We ran r²SCAN on CdZnTiO₄ (space group Cmcm) and found that its me* is 0.63 m_e.
We ran r²SCAN on Cu(HSeO₃)₂ (space group P2₁/c) and found that its me* is 16.00 m_e.
When PdAuF₅ (space group C2/c) is calculated with r²SCAN, the me* is 1.40 m_e.
When V₃SBr₆Cl (space group Cm) is calculated with r²SCAN+U+rVV10, the me* is 16.00 m_e.
When C₁₁H₁₉NO₆ (space group P1̄) is calculated with r²SCAN+rVV10, the me* is 32.00 m_e.
We ran r²SCAN on Ba₂MoN₃ (space group P1̄) and found that its me* is 0.77 m_e.
We ran r²SCAN+rVV10 on BaSrMnS₃ (space group Pnma) and found that its me* is 0.65 m_e.
We ran r²SCAN+rVV10 on Rb2Sc2NpTe6 (space group C2/m) and found that its me* is 3.80 m_e.
We ran r²SCAN+rVV10 on Li2Pb3Br8 (space group C2/m) and found that its me* is 0.60 m_e.
When SeOCl₂ (space group P2₁/c) is calculated with r²SCAN+rVV10, the me* is 1.50 m_e.
When NiTi₂O₅ (space group Cmcm) is calculated with r²SCAN+U, the me* is 2.90 m_e.
When NaCl₅ (space group Cm) is calculated with r²SCAN+rVV10, the me* is 0.92 m_e.
We ran r²SCAN+rVV10 on Rb₃PaTe₄ (space group Cmmm) and found that its me* is 7.90 m_e.
We ran r²SCAN+rVV10 on C₁₁H₈FN₃O (space group Pc) and found that its me* is 7.80 m_e.
We ran r²SCAN on LiLa₄AuO₈ (space group Cmmm) and found that its me* is 1.30 m_e.
We ran r²SCAN+rVV10 on C₂₀H₁₃N₃OS (space group P1̄) and found that its me* is 7.50 m_e.